Computed values

* 3C-silicon carbide (F-43m), carbon-site cadmium, charge +1, 3 unpaired electrons: PBEsol (partly with r2SCAN force constants) + T-matrix (remark: not checked against measurements; the defect's scattering is probably a little low; a weak resonance can come from the cell's size; leaves out scattering by the defect's spin or reorientation; from a small supercell, whose images affect the defect strongly) frequency of resonant phonon scattering 2.1 THz